crystal, space group, case, functional, remark, result
BaBiO3, R3, "neutral Ba vacancy (site 2 of 2), 30-atom cell", r²SCAN, -, computed largest eigenvalue gap in the neighborhood of the Fermi level 1.654 eV; computed highest occupied to lowest unoccupied eigenvalue gap 0.000 eV
GeBiTe3, P-1, "point defect Si_{Ge}, 1 in 6", LDA, -, computed highest occupied to lowest unoccupied eigenvalue gap 0.000 eV
ordered Zr0.75Ti0.25O2, Cmmm, "point defect Sc_{Zr} (site 1 of 2), 1 in 6", HSE06, -, computed largest eigenvalue gap in the neighborhood of the Fermi level 4.106 eV; computed highest occupied to lowest unoccupied eigenvalue gap 0.000 eV
CdV2Cl6, C2/m, "point defect Nb_{V}, 1 in 6", PBEsol+DMFT, not the ground state, maximum dynamically screened moment of a d shell in the paramagnetic state 2.970 μB; largest instantaneous d-electron local moment 3.046 μB
CoRh5Mo2, Amm2, "neutral point defect V_{Mo} (site 2 of 2), 32-atom cell", r²SCAN, -, electronic DOS in a window of about ±0.4 eV centered on the Fermi energy 0.757 states/eV per atom; electron spin polarization in an energy window around EF -3.91 %; total spin moment ms of the cell 7.557 μB; largest atomic spin magnetic moment 1.923 μB
ordered Sc7Hf0.5Ti0.5, Amm2, -, WC, -, electronic DOS in a window of about ±0.4 eV centered on the Fermi energy 1.662 states/eV per atom
Al6Mn, Cmcm, "point defect Ag_{Mn}, 1 in 6", MACE-MPA-0 (machine-learned potential), -, energy of substitution 2.00 eV
Ni5Co4Fe4, I4/m, "neutral point defect V_{Ni} (next to 4 Fe and 8 Ni), 26-atom cell", PBEsol+DMFT, -, maximum dynamically screened moment of a d shell in the paramagnetic state 2.507 μB; largest instantaneous d-electron local moment 2.745 μB